Computed values

Compound, Space group, System, Functional, Remark, Result
amorphous In-Ga-Zn-O (In:Ga:Zn = 2:1:3), -, "In atom (bonded to 5 O; 3.08 Å from the defect) (the lower in coupling of 2 such) at an O vacancy with one H 3.6 Å away (charge -1; as H on metal; the missing O was bonded to 1 In, 2 Ga and 1 Zn; the metals nearest to the vacant site are Ga at 1.3 Å, In at 1.7 Å, Zn at 2.7 Å, Ga at 3.1 Å and Zn at 3.3 Å)", HSE06 on r²SCAN geometries, "such values missed their lab check, which had only other elements; a learned potential made the glass; metals trap two of the electrons, and in HSE06 such forms are almost never as stable as charge +1", ¹¹⁵In quadrupolar coupling constant C_Q -276 MHz
cubic Cu, "Fm-3m, cubic", "Mn-F complex formed by replacing two Cu atoms with one Mn and one F, 108-atom host supercell", r2SCAN, "not checked against measurements; only an order of magnitude, with no vibrational entropy", log10 of the equilibrium association constant K = [XY]/([X][Y]) in dilute solution at 100 °C (pair and free-solute concentrations per host atom) 4.0; log10 of the equilibrium association constant K = [XY]/([X][Y]) in dilute solution at 400 °C (pair and free-solute concentrations per host atom) 2.1
amorphous Na2Si2O5, -, "one He atom, at one cell's bottleneck, in a ring of 2 Na, 5 Si and 7 O atoms, centred 1.22 Å from the nearest atom of the undisturbed glass, closest contact He to O 2.36 Å", r²SCAN on r²SCAN+rVV10 geometries, not checked against measurements; a learned potential made the glass; bonds of the glass change, "activation energy for permeation, from the gas phase to the top of the easiest path through the glass 0.39 eV; migration energy Em (deepest site to the peak of the lowest-barrier path across the glass) 0.35 eV"
"one S atom on free-standing monolayer 1H-WSe2 with two Se vacancies, one in each face and as close as they can be", -, -, transition-state theory on RPBE-D3(0) on r²SCAN+rVV10 geometries, "not checked against measurements; bonds of the sheet break open; only between two bound sites, not for getting free; assumes that the spin changes freely; leaving the opening costs more; rough, by a factor of ten or more; no tunnelling", "common logarithm of the rate per second of passage over the barrier through the sheet, from where it lands, at 25 °C -25.3; common logarithm of the rate per second of passage over the barrier through the sheet, from where it lands, at 400 °C -4.1"
Si3N4 with an overlayer of SiO2, -, added O atom (bonded to 2 Si at 1.61 to 1.62 Å with an angle of 121°; 2.9 Å into the amorphous Si3N4 from the interface) at interstitial O (charge 0; 2.9 Å into the amorphous Si3N4 from the interface) in a stack, r²SCAN ΔSCF on HSE06 geometries, atoms' shifts narrowly missed their lab check; one small model of the interface; atoms move off their sites; includes this model's interface dipole, O 1s chemical shift from the average binding energy in the bulk-like region of the amorphous SiO2 in the absence of the defect -0.65 eV
amorphous InZnO_x (In/Zn = 5/1), -, "O atom (neighbours In at 2.10 Å (which has 5 O), In at 2.11 Å (6 O), In at 2.19 Å (6 O); 2.38 Å from the defect) at interstitial H (charge -1; as H on metal; nearest metals In at 1.8 Å, In at 2.1 Å, In at 2.8 Å, In at 3.1 Å and In at 3.2 Å)", LAK on r²SCAN geometries, such values missed their lab check; a learned potential made the glass; usually not the lowest form at this charge, oxygen-17 quadrupolar coupling C_Q 3.65 MHz; ηQ 0.64
"initially bare TiN(100), after adsorbing 2.8 I per nm²", -, "reaction HI(g) → I(surface) + 1/2 H2(g), 0.71 nm² cell", RPBE//r²SCAN+rVV10, not checked against measurements, mean ΔE_rxn from zero up to this coverage -1.28 eV
second transition state in the aqueous cleavage of the B-N bond of B(NH2)(OH)-NHB(NH2)2 (a cluster model of boron nitride) by HF, -, "3 further explicit waters, etchant at 1 mol/L, associative path; at this point: H transfer", ωB97M-V/SMD//B3LYP-D4, -, Wiberg bond index of the B–N bond to the leaving group 0.72; charge of the central B in Knizia's intrinsic atomic orbital scheme 0.92 e; IAO charge on the leaving N -0.81 e
cassiterite (SnO2), -, "(Al_Sn–Nb_Sn) defect complex, ground-state structure at each charge state q", HSEsol, not checked against measurements, "relaxation volume of the defect with charge 0 -9.6 Å3; formation energy sensitivity to equibiaxial tensile strain in the (001) plane for the defect with charge 0, ∂E_form/∂ε 105 meV/%; strain coefficient of the formation energy for uniaxial stress along [100], tension positive, charge state q = 0 21 meV/%"
the reaction HCHO* → HCO* + H* on Ru(0001) precovered with 1.9 (EtCp) per nm², -, 1.59 nm² cell, harmonic transition-state theory on r²SCAN+rVV10//rev-vdW-DF2, the same calculation in rev-vdW-DF2 missed its lab check on clean surfaces' barriers, log10 of the forward rate constant in s⁻¹ at 200 °C 12.6; log10 of the forward rate constant in s⁻¹ at 300 °C 12.7; log10 of the forward rate constant in s⁻¹ at 400 °C 12.8
the reaction CH3CH2CH2CH2* → CH3CH2CH2CH* + H* on Rh(100), -, -, harmonic transition-state theory on r²SCAN+rVV10//rev-vdW-DF2, the same calculation in rev-vdW-DF2 missed its lab check on barriers, "log10 of the forward rate constant in s⁻¹ at 200 °C 10.9; log10 of the forward rate constant in s⁻¹ at 300 °C 11.3; log10 of the forward rate constant in s⁻¹ at 400 °C 11.6; log10 of the reverse rate constant in s⁻¹ at 300 °C, per site at unit coverages 6.5"
"hydroxylated monoclinic HfO2(-111), with 2.3 terminal OH and 2.3 bridging OH per nm²", -, "reaction O-H* + InMe3 → O-InMe2* + CH4 (first ligand exchange), 1.31 nm² cell", transition-state theory on r²SCAN+rVV10, this method missed its lab check on barriers, "log10 of the number of barrier crossings per second per free site from the gas at 1 Torr, 400 °C 4.5; common logarithm of the rate constant in s⁻¹ for the adsorbed reactant to cross the barrier at 100 °C 5.2; common logarithm of the rate constant in s⁻¹ for the adsorbed reactant to cross the barrier at 200 °C 6.9; common logarithm of the rate constant in s⁻¹ for the adsorbed reactant to cross the barrier at 300 °C 8.0; common logarithm of the rate constant in s⁻¹ for the adsorbed reactant to cross the barrier at 400 °C 8.8"
"m-ZrO2(001) with 7.5 bridging OH nm⁻², after F substitution of 3.7 OH nm⁻²", -, in-plane supercell area: 1.07 nm2, r²SCAN+rVV10, from a provisional projection, average ICOHP of the F-Zr bonds for added F coordinated to 2 Zr -3.49 eV; mean fluorine–zirconium bond order (ICOBI) for added fluorine bound to 2 Zr 0.38
cubic Mo3Si, "Pm-3n, cubic", "Zn diffusion via vacancies, substitutional on the Mo site, paired with V_Mo", optB86b-vdW on r²SCAN geometries, not checked against measurements, "Eb(solute–vacancy), with Eb > 0 for attraction 0.69 eV"
gaseous Hf(allyl)(NMe2)3⁺, -, "doublet, cation of: (allyl)tris(dimethylamido)hafnium", ωB97X-D3(BJ), -, zero-point vibrational energy (ZPVE) 8.603 eV
CH3CH(CH3)CH3 adsorbed on Al/Ru-terminated RuAl(110), -, -, r²SCAN+rVV10//rev-vdW-DF2, the same calculation in rev-vdW-DF2 missed its lab check on binding energies; the slab's lower magnetic state isn't used, adsorption free energy in the harmonic approximation at 200 °C and 10 Pa 0.46 eV; adsorption free energy in the harmonic approximation at 300 °C and 10 Pa 0.68 eV; adsorption free energy in the harmonic approximation at 400 °C and 10 Pa 0.91 eV
"aqueous etch step in which H2O, aided by the F⁻ ion, breaks the Si-O bond of the SiO2 model cluster Si(OSiH3)3-OH", -, "plus 3 explicit H2O, etchant conc. 1 M, proceeding associatively", ωB97M-V/SMD//B3LYP-D4, this method missed its lab check, "Gibbs free energy barrier at 25 °C (largest rise from the reactants or any preceding minimum) 72.4 kJ/mol; log10 of the per-bond transition state theory rate in s⁻¹ at 25 °C in 1 M etchant 0.1; log_10 of the second-order transition-state theory rate constant per bond in M⁻¹ s⁻¹ (25 °C, dilute limit) 0.1"
SiClF2* dissociation to SiF2* and Cl* on Mo/Si-terminated t-MoSi2(110), -, -, RPBE//rev-vdW-DF2, not checked against measurements, "energy change of the surface reaction, each species adsorbed on its own -0.04 eV"
(10-10) face of beta-Si3N4 carrying 4.5 NH2 sites and 4.5 NH sites per nm², -, "band of the free N-H stretch of hydrogen-bonded NH2 bonded to Hf and Si (one mode per cell) at the reacting site after the step N-H* + HfCl4 → N-HfCl3* + HCl, slab model with a cell area of 1.3 nm²", r²SCAN+rVV10, the product may have lower forms, average length of the bonds undergoing the stretching vibration 1.018 Å; Cartesian spring constant between the bonded atoms along the internuclear axis 39.6 eV/Å²
polar orthorhombic (Pca21) HfO2 with Sc on 3.12% of the cation sites and V on 3.12% of the cation sites, -, "stress-free, one quasi-random Hf30ScVO64 cell", HSE06, not checked against measurements, mean high-frequency relative permittivity 4.48
amorphous In-Zn oxide (In:Zn = 1:5), -, "O atom (bonded to 1 In and 3 Zn; 3.73 Å from the defect) at an O vacancy (charge +2; the missing O was bonded to 2 In and 2 Zn; nearest metals In at 2.2 Å, Zn at 2.2 Å, In at 2.4 Å, Zn at 2.5 Å and Zn at 3.2 Å)", r2SCAN, "not checked against measurements; a learned potential made the glass; the structure isn't a minimum in HSE06; without the cell's charged background, about 0.2 eV higher per unit of positive charge; with the core hole its sign may differ", initial-state oxygen 1s core-electron binding energy minus its mean value in the film without defects -0.29 eV; defect-induced initial-state shift in the O 1s binding energy of the same atom -0.24 eV
intermediate of the gas-phase oxidative addition Rh(MeCp) + PH3 → RhH(MeCp)(PH2), -, "spin triplet, original bonds retained alongside the new ones", PW6B95-D3(BJ)//ωB97X-D3(BJ), not checked against measurements, "H(298 K) − ΣH(free reactants, 298 K) -115.4 kJ/mol"
substitutional Hf at a lattice site 1.7 Å below the ferromagnetic Ni(100) surface, -, -, r²SCAN+rVV10 on rescaled rev-vdW-DF2 geometries, the same calculation in rev-vdW-DF2 missed its lab check on pure metals, "substitution energy of Hf for Ni relative to solid Hf and ferromagnetic bulk Ni -1.04 eV; E_seg (vs. equivalent site 5.2 Å deep, negative when this site is preferred) -0.16 eV"
HfZrO4, Pc, "Sr on Hf's site next to Y on Hf's site, polar orthorhombic phase, Hf and Zr in alternate (001) planes, charge -1", r2SCAN, such values missed their lab check, "defect-induced change in the 1s binding energy of one oxygen atom 1.5 Å from the center of the defect (initial-state model, relative to the perfect crystal) 2.77 eV; defect-induced change in the 1s binding energy of one oxygen atom 1.9 Å from the center of the defect (initial-state model, relative to the perfect crystal) -0.21 eV; defect-induced change in the 1s binding energy of one oxygen atom 2.2 Å from the center of the defect (initial-state model, relative to the perfect crystal) -0.33 eV; defect-induced change in the 1s binding energy of one oxygen atom 2.7 Å from the center of the defect (initial-state model, relative to the perfect crystal) 2.65 eV; defect-induced change in the 1s binding energy of one oxygen atom 2.8 Å from the center of the defect (initial-state model, relative to the perfect crystal) -0.58 eV; defect-induced change in the 1s binding energy of one oxygen atom 2.9 Å from the center of the defect (initial-state model, relative to the perfect crystal) -0.46 eV"
aqueous-phase scission of the silicon–nitrogen bond in SiF3-NHCH3 (a molecular model for SiCN) by the OH⁻ ion, -, "plus 3 explicit H2O, etchant conc. 1 M, proceeding associatively", ωB97M-V/SMD//B3LYP-D4, this method missed its lab check, "electronic energy of adduct INT3 minus the sum of the electronic energies of the isolated reactants -145.6 kJ/mol; E_elec rel. to isolated reactants (TS4, Si-N breaking) -128.9 kJ/mol; electronic energy of the product complex relative to the isolated reactants -189.8 kJ/mol"
zinc-blende BP, "F-43m, cubic", Pd_B, HSE06, a charge may not be stable, q_max (stable charge states) 2 e
"Si0.5Ge0.5(100) with every dimer's Si capped by OH and its Ge by H, the OH groups on alternate sides of the row", -, "band of the Hf-O stretch of O bonded to Hf and Si (mixed with the motion of the slab's own bonds; one mode per cell) at the reacting site after the step O-H* + Hf(NMe2)4 → O-Hf(NMe2)3* + HNMe2, slab model with a cell area of 1.2 nm²", r²SCAN+rVV10, not checked against measurements; one random arrangement of the alloy; the product may have lower forms, absolute IR intensity A per cell (E-field perpendicular to the surface) 9.8 km/mol
bare Co(0001), -, "surface Co atom (bonded to 9 Co, and to O of the adsorbate; 0.2 Å above the adsorbate-free surface's top heavy atom) beside intact adsorbed BuOH, coverage 1.19 per nm²", RPBE ΔSCF on r²SCAN+rVV10 geometries, "its lab check passed, but had no case like this; about the mean of a spin-split line", ΔEB(Co 2p3/2) relative to the substrate line -0.15 eV
C-type La2O3, -, "Pd_La, 8a site, CN = 6 (O), d_avg = 2.45 Å", G0W0 from r²SCAN + r²SCAN relaxation energies, less sure for a partly filled d or f shell; r2SCAN misplaces the host's 4f levels; the host's gap may be too narrow; not converged with the cell's size; not checked against measurements, ε(2+/1+) − Ev 0.39 eV
amorphous-phase Si4O5N2, -, "reaction Si-N + HBr → Si-Br + H-N of one molecule with one Si-N bond, one representative scissile bond of 1.73 Å making angles of 123° and 125° at N, first shells: 2 O and 2 N around the attacked Si, 3 Si around the leaving N", r²SCAN+rVV10, a learned potential made the glass, ZPE correction to the energy of the reactant complex (relative to the isolated molecule and pristine glass) 0.07 eV
pristine Ir(111), -, "C atom (bonded to 2 H, N and C; one of 4 alike) of intact adsorbed Hf(NEtMe)4, coverage = 0.63/nm2", r²SCAN ΔSCF on r²SCAN+rVV10 geometries, "its lab check passed, but had no case like this; a charge-transfer final state, so the main line may lie higher", "binding energy of the C 1s photoemission line (zero at the Fermi level, calibrated using one measured line) 285.49 eV"
O-deficient site (V_O) with added N close to the a-HfO2/a-InGaZn4O7 interface, -, at a depth of 6.7 Å in amorphous InGaZn4O7 from interface 1, r2SCAN, one site in one model; a lower structure may be missing; the defect moves or rebonds away from this site; includes a wider rearrangement of the stack; not checked against measurements, "Eb(N) at constant q = +2 (vs. free N atom, Eb > 0 means bound) 1.58 eV; energy gain on capture of a free N atom (positive if bound), Fermi level at the centre of the a-InGaZn4O7 gap 1.58 eV"